DFT results

- amorphous InGaZnO4 of low density (5.24 g/cm³), O atom (bonded to 3 In and 1 Ga at 1.91 to 2.51 Å), defect-free, quenched sample 2: r²SCAN with semicore states (remark: such values missed their lab check; a learned potential made the glass) ¹⁷O QCC (C_Q) 3.33 MHz